Calculated properties

When triclinic BaGa2GeSe6 in P1, No. 1 (at 600 K) is calculated with r2SCAN+rVV10, the a-axis lattice thermal conductivity of a single 100 nm grain is 0.43 W/mK, the intragranular κ_lat along the b axis (grain size 100 nm) is 0.44 W/mK and the c-axis κph within one 100 nm crystallite is 0.42 W/mK.
We ran r2SCAN on orthorhombic La4O4SeS2 in Amm2, No. 38 (at 300 K) and found that its a-axis lattice thermal conductivity of a single 100 nm grain is 4.7 W/mK, its intragranular κ_lat along the b axis (grain size 100 nm) is 5.7 W/mK and its c-axis κph within one 100 nm crystallite is 2.1 W/mK.